* Sr3Ga3Al (C2/m), (010) surface, ending in Sr3Ga3Al over Sr3Ga3Al: r2SCAN shift of the outer Al atoms toward the vacuum, relative to the slab midplane -0.20 Å